According to rev-vdW-DF2, TiF4 adsorbed on Al-terminated γ-TiAl(110) has a shortest titanium-titanium bond from adsorbate to surface of 2.66 angstrom, a closest Ti(ads)–Al(surf) contact of 2.83 angstrom, a closest F(ads)–Al(surf) contact of 1.86 angstrom and an intra-adsorbate Ti–F bond length of 2.00 angstrom.
According to rev-vdW-DF2, Ti(CH3C(CH2)CH3)CpCl2 adsorbed on Al-terminated Al3Ti(110) (remark: some starts fell apart, so it may be short-lived) has a shortest titanium-titanium bond from adsorbate to surface of 2.67 angstrom, a closest Ti(ads)–Al(surf) contact of 2.72 angstrom, a closest C(ads)–Al(surf) contact of 2.11 angstrom, a closest Cl(ads)–Al(surf) contact of 2.35 angstrom, a r_max(Ti–C), adsorbate-internal bonds of 2.65 angstrom and a longest carbon-carbon bond length in the adsorbate of 1.56 angstrom.